Formula, Symmetry, Functional, Result
GeHf2Mg2O8, #5, r2SCAN+D3(BJ)-ATM, lowest Γ-point phonon frequency excluding acoustic modes (imaginary reported as negative) 94.86 cm⁻¹; ⟨ε∞⟩ 3.575; directionally averaged long-wavelength refractive index 1.891
AgH3IN, #11, PBEsol, largest normal-mode wavenumber at the simulation cell's Brillouin-zone center 3377 cm⁻¹
AgGaHf, #187, PET-OMat-S (machine-learned potential), cell volume per atom 18.2 Å3/atom
In2GaAl2As5, I-4m2, optB86b-vdW, harmonic average of the effective mass of holes over crystal directions 0.092 mₑ